Simulation summary

At the r2SCAN+U level, AuMoF8 (space group I-4m2) shows a cell volume per atom of 14.7 Å3/atom.

At the DFT-PBE level, FeB-type MnB (space group No. 62) shows a largest atom-resolved magnetic moment of 1.81 μ_B, a μ$_{0M}$ of 1.29 T, an absolute DOS spin polarization at E$_{F}$ of 32 % and an energy advantage of parallel spin alignment over the best alternative arrangement of 68 meV per magnetic atom. In experiments on it, the saturation moment per atom is 0.96 μB.